formula & space group & system & theory & remark & ionization potential [eV] \\
\hline
CsTmSiS4 & P212121 & (010) surface, ending in half a plane of S over S, from the bulk band edges & HSE06 & 4f levels left out & 6.62 \\
SrPdF4(112) slab & I4/mcm & F termination above 2 F, from the bulk band edges & HSE06 & - & 7.16 \\
C9H4FeN2O4(10-3) slab & P2_1/c & O (out of ON) termination above H, C (out of FeC2ON), half a layer of C4O2H2, FeCON (out of FeC2ON), C2OH, ON, C6H2, N (out of ON) and C2OH, from the bulk band edges & HSE06 & - & 6.26 \\
Ca4As2S & I-42d & (101) surface, ending in half a plane of As over CaS, from the bulk band edges & r²SCAN & - & 4.05 \\
AgNiF3(001) slab & Cmcm & F termination above Ni, from the bulk band edges & r2SCAN+U & - & 6.84 \\
strontium thiogallate(023) slab & Cccm & half a layer of Ga2S2 termination above S, from the bulk band edges & HSE06 & - & 6.72 \\
Au3SnP7 & P21/m & (001) surface, ending in 3 Au over 3 P, from the bulk band edges & r²SCAN & - & 4.58 \\
Be2(BO3)F(0001) slab & R-3c & half a layer of F termination above Be, from the bulk band edges & HSE06 & - & 11.18 \\
CdIn4As4S(01-120) slab & R3m & CdIn4As4S termination above CdIn4As4S, from the bulk band edges & HSE06 & - & 5.25 \\
Rb3Au3Sb2 & R-3m & (01-15) surface, ending in half a plane of Au over Sb, from the bulk band edges & HSE06 & - & 3.66 \\
Y3ScO6(111) slab & Ia-3 & 3 O termination above 3 O and 3 O, from the bulk band edges & HSE06 & - & 6.89 \\
SrMgP3O2N5(001) slab & P2_1/c & P termination above 2 N, from the bulk band edges & r²SCAN & - & 5.69 \\